Calculated properties

formula & space group & case & functional & remark & result \\
\hline
Ge-I & - & Sn–C complex (Sn$_{\mathrm{Ge}}$–C$_{\mathrm{Ge}}$), at the measured lattice, charge 0, C3v symmetry, local vibrational mode: the highest of 2, 2-fold degenerate & r2SCAN & - & mode kinetic energy fraction on the defect C 0.94; kinetic energy fraction of the mode localized on a Ge neighbor at 2.09 Å from the defect C 0.02 \\
wurtzite ZnO & - & Li dopant on a Zn site (Li$_{\mathrm{Zn}}$), charge -1, C3v symmetry, local vibrational mode: the highest of 2, 2-fold degenerate, in a phonon gap & r2SCAN & - & mode kinetic energy fraction on the 3rd-largest contributor of 3 nearby Zn atoms 0.03 \\
zinc blende AlAs & F$\bar{4}$3m, #216 & H–C complex (H$_{\mathrm{i}}$–C$_{\mathrm{As}}$), charge 0, C3v symmetry, local vibrational mode: the 7th highest of 9, in a phonon gap & r2SCAN & - & mode kinetic energy fraction on the 3rd-largest contributor of 3 nearby As atoms 0.07 \\
hafnon (HfSiO$_{4}$) & - & Si–Si complex (Si$_{\mathrm{Hf}}$–Si$_{\mathrm{Hf}}$), charge +2, C1 symmetry, local vibrational mode: the 3rd highest of 4 found about its light atoms, in a phonon gap & r2SCAN & further local modes may be missing & E$_{kin}$(atom)/E$_{kin}$(mode) for the other of the two Si atoms in the defect 0.16; fraction of the mode's kinetic energy on an O atom 1.68 Å from the defect's Si (larger fraction of 2 such atoms) 0.12; fraction of the mode's kinetic energy on one O atom 1.60 Å from the defect Si atom 0.09; fractional contribution of a nearby silicon atom to the kinetic energy of the mode (greater of 2 such contributions) 0.08; proportion of the vibrational mode's kinetic energy carried by one atom of the defect's silicon pair 0.06; KE(O)/KE(mode) for O at 1.68 Å from defect Si (lower ratio of 2 such atoms) 0.05 \\
zinc-blende GaAs & F-43m & C on As's site next to Te on As's site, charge 0, Cs symmetry, local vibrational mode: the highest of 3, mainly a stretch of Ga-C & r2SCAN & - & mode kinetic energy fraction on the defect C 0.93; kinetic energy fraction of the mode localized on a Ga neighbor at 2.03 Å from the defect C 0.04; angle of the mode eigenvector to a ⟨111⟩ axis at the defect's carbon atom 24 degrees \\
wurtzite GaN & P63mc & Na on Ga's site, charge -2, C3v symmetry, local vibrational mode: the 6th highest of 7, mostly of atoms other than the defect's Na, in a phonon gap & r2SCAN & - & proportion of the vibrational mode's kinetic energy carried by an N neighbour 2.19 Å away from the Na of the defect (greatest share of 3 such neighbours) 0.26; proportion of the vibrational mode's kinetic energy carried by an N neighbour 2.19 Å away from the Na of the defect (2nd greatest share of 3 such neighbours) 0.22; fraction of the mode's kinetic energy on an N atom 2.19 Å from the defect's Na (3rd largest fraction among 3 such atoms) 0.21; fraction of the mode's kinetic energy on one N atom 2.20 Å from the defect Na atom 0.06 \\
monoclinic HfO2 & P21/c & La on Hf's site next to Si on Hf's site, charge -1, C1 symmetry, local vibrational mode: the highest of 3, mainly a stretch of O-Si & r2SCAN & the structure may be metastable in r2SCAN & fraction of the mode's kinetic energy on one O atom 1.63 Å from the defect Si atom 0.74; mode kinetic energy fraction on the defect Si 0.16; fraction of the mode's kinetic energy on one O atom 1.67 Å from the defect Si atom 0.04 \\
cubic GaP & - & O–O complex (O$_{\mathrm{P}}$–O$_{\mathrm{P}}$), charge +2, C2v symmetry, local vibrational mode: the 6th highest of 6 found about its light atoms, shared by the defect's O and O, in a phonon gap & r2SCAN & - & E$_{kin}$(atom)/E$_{kin}$(mode) for the other of the two O atoms in the defect 0.29; proportion of the vibrational mode's kinetic energy carried by one atom of the defect's oxygen pair 0.29; kinetic energy fraction of the mode localized on a Ga neighbor at 1.99 Å from the defect O 0.15; maximum kinetic energy distribution (KED) fraction among the 4 gallium atoms 2.03 Å from the defect's oxygen 0.03; mode KE fraction on one Ga at 2.03 Å from defect O (2nd highest of 4 values) 0.03; kinetic energy fraction of the mode localised on the 3rd largest contributor of the 4 Ga neighbours at 2.03 Å from the defect O 0.03 \\